Ir3Te8 [P2/m] was studied in vdW-DF-cx, where its ρ_calc equals 9.52 g/cm3, its energy above the convex hull of competing phases equals 72 meV per atom and its DOS at the Fermi level equals 0.60 per eV per atom.

Within DFT-r2SCAN, Os2IrAl4 [I4/mmm] is found to have a ρ_calc of 11.89 g/cm3, an energy above the convex hull of competing phases of 9 meV per atom, a cohesive energy of 6.10 eV atom⁻¹ and a DOS at the Fermi level of 0.22 per eV per atom.

Within r2SCAN+U, FeV2O6 [C2/c] is found to have a ρ_calc of 3.43 g/cm3 and an energy above the convex hull of competing phases of 15 meV per atom.

Experimentally, HgI2 (α, tetragonal, P42/nmc) has a density of 6.4 g/cm³. orange HgI2 [P42/nmc] was studied in r2SCAN+rVV10, where its ρ_calc equals 6.25 g/cm3, its energy above the convex hull of competing phases equals 5 meV per atom and its cohesive energy equals 1.54 eV atom⁻¹.

Experimentally, LiGe (I41/a) has a density of 3.75 g/cm³. Within DFT-r2SCAN, LiGe [I41/amd] is found to have a ρ_calc of 4.21 g/cm3, an energy above the convex hull of competing phases of 47 meV per atom, a cohesive energy of 2.98 eV atom⁻¹ and a DOS at the Fermi level of 0.26 per eV per atom.

When BaRe2O8 (phase not stated) is measured, the density is 5.91 g/cm³. barium perrhenate (BaRe2O8) [P-3] was studied in DFT-r2SCAN, where its ρ_calc equals 4.75 g/cm3, its energy above the convex hull of competing phases equals 12 meV per atom and its cohesive energy equals 5.82 eV atom⁻¹.

CaLu3AlSiO9 [P21/c] was studied in DFT-r2SCAN, where its ρ_calc equals 6.53 g/cm3, its energy above the convex hull of competing phases equals 24 meV per atom and its cohesive energy equals 6.83 eV atom⁻¹.

GaGeAsSe [R3m] was studied in r2SCAN+rVV10, where its ρ_calc equals 5.03 g/cm3 and its cohesive energy equals 3.57 eV atom⁻¹.

Cu2BN [P-3m1] was studied in DFT-r2SCAN, where its ρ_calc equals 5.89 g/cm3, its energy above the convex hull of competing phases equals 63 meV per atom, its cohesive energy equals 5.32 eV atom⁻¹ and its DOS at the Fermi level equals 0.15 per eV per atom.

Within r2SCAN+rVV10, PdGeSe [P213] is found to have a ρ_calc of 7.70 g/cm3, an energy above the convex hull of competing phases of 28 meV per atom and a cohesive energy of 4.15 eV atom⁻¹.

Pb6ZrO8 [P21/c] was studied in SCAN, where its ρ_calc equals 8.31 g/cm3.

In the lab, InCl (P213) shows a density of 4180 kg/m³ (298 K) and a cohesive energy of 2.95 eV per atom. Within DFT-r2SCAN, indium(I) chloride (InCl) [P-43m] is found to have a ρ_calc of 3.77 g/cm3 and a cohesive energy of 2.77 eV atom⁻¹.